We ran DFT-r2SCAN on YTaSi in P4/nmm and found that its Y spin moment magnitude (with SOC) is 0.21 μ_B and its total spin magnetization with SOC is 0.62 μB per formula unit.

We ran r²SCAN+U on RbSrUCl6 in P-31c and found that its U spin moment magnitude (with SOC) is 2.62 μ_B and its total spin magnetization with SOC is 2.90 μB per formula unit.